Simulation summary

formula; space group; system; method; remark; net moment [μB/atom]; experiment
L12 PtNi3; #221; -; r2SCAN+rVV10; -; 0.7; saturation moment per atom 0.415 μB (Cu3Au type, 0 K, ordered state)
tetragonal FeNi3; #139; (100)-oriented surface, 7.1 Å thick layer; DFT (PBE); -; 1.2; -
tetragonal Fe2WHf; #123; (110)-oriented surface, 6.4 Å thick layer; DFT (PBEsol); -; 0.1; -
ZnTi; -; thin (110)-oriented layer, t ≈ 9 Å, outermost Zn atoms replaced with Al; DFT (PBE); -; 0.2; -
Cu (copper); -; thin (110)-oriented layer, t ≈ 9 Å, outermost Cu atoms replaced with Ni; DFT-LDA; -; 0.1; -
tetragonal CuNi2Co; #99; -; DFT (PBE); -; 0.7; -
hexagonal Fe3Re; #194; (0001)-oriented surface, 6.1 Å thick layer; DFT (PBEsol); doubtful; 0.9; -
MgZnV2F10; C2; -; r2SCAN meta-GGA; -; 0.3; -
monoclinic NiMn2Pt2CoFe2; #12; -; RPBE; -; 2.0; -
orthorhombic MoGeO4; #65; (010)-oriented surface, 6.7 Å thick layer; AM05; "not the ground state; doubtful: the run may have ended in a false, metastable or unconverged electronic or spin state"; 0.0; -
Mo; -; (110) film, about 9 Å thick, with Fe for the outermost Mo; revPBE; -; 1.3; -
B2 FeCo; -; (110)-oriented surface, 5.9 Å thick layer; DFT (PBE); -; 2.3; -
NiFe4; -; thin (001)-oriented layer, approximately 7 Å thick; DFT (PBE); -; 2.4; -
L10 FeNi; -; (101)-oriented surface, 12.1 Å thick layer; DFT (PBE); -; 1.6; -
cubic GaPtFeMn; #216; (110)-oriented surface, 6.3 Å thick layer; DFT (PBEsol); -; 1.6; -
MnNiSeTe; P3m1; (11-20) surface, 5.8 Å film; DFT (PBE); -; 0.6; -
B20 manganese monosilicide; #198; -; BLYP; -; 0.4; saturation moment per atom 0.2 μB (below Curie temperature)
FeSb2 (iron diantimonide); -; thin (001)-oriented layer, t ≈ 8 Å, outermost Fe atoms replaced with Co; AM05; -; 0.3; -
monoclinic CoFe2Al2; #12; -; DFT (PBEsol); -; 1.1; -
monoclinic Ni2Fe3; #12; (100)-oriented surface, 17.0 Å thick layer; DFT (PBEsol); -; 1.8; -
orthorhombic Fe2MoB4; #71; (001)-oriented surface, 18.8 Å thick layer; DFT-LDA; -; 0.3; -
trigonal TiInAs2; #156; (11-20)-oriented surface, 6.3 Å thick layer; DFT (PBE); -; 0.1; -
CsNiCl3; P63/mmc; -; r2SCAN+rVV10; -; 0.4; -
L12 Pt3Mn; #221; (111)-oriented surface, 8.9 Å thick layer; DFT-LDA; -; 1.0; -
trigonal CuNiIr; #156; -; WC; -; 0.2; -
Ru2FePb; Fm-3m; (110) surface, 8.8 Å film; DFT (PBEsol); -; 0.9; -
hexagonal PdMnGe; #189; (10-10)-oriented surface, 4.1 Å thick layer; DFT (PBEsol); -; 1.3; -
CdMnZnTe3; Imm2; (010) surface, 4.4 Å film; DFT (PBEsol); -; 0.8; -
monoclinic CoRuSi2; #4; (001)-oriented surface, 13.7 Å thick layer; DFT (PBE); -; 0.1; -
CdCl2-type cobalt chloride; -; -; HSE06 hybrid DFT; -; 1.0; -
Co2B (dicobalt boride); -; thin (101)-oriented layer, t ≈ 8 Å, outermost B atoms replaced with C; optB88-vdW; -; 0.6; -
bcc iron; #229; (110)-oriented surface, 9.8 Å thick layer; r2SCAN meta-GGA; -; 2.6; -